compound & symmetry & case & method & result \\
\hline
AlCrPt$_2$ & No. 123 & at the lattice parameters of CrPt$_2$Ga & r2SCAN meta-GGA & density of electronic states g(E) within roughly 0.4 eV on either side of the Fermi level 0.331 states/eV per atom; polycrystalline shear modulus in the Voigt-Reuss-Hill approximation 91.28 GPa; VRH Young's modulus 235.6 GPa; largest local spin magnetic moment μ$_{spin}$ 3.576 μ_B; Poisson's ratio (Hill) 0.290; longitudinal acoustic velocity (polycrystalline average) 4.843 km/s \\
CNNbTa & No. 11 & - & DFT (PBEsol) & density of electronic states g(E) within roughly 0.4 eV on either side of the Fermi level 0.321 states/eV per atom; total energy with respect to the C2/m-ordered phase -1.035 meV atom⁻¹ \\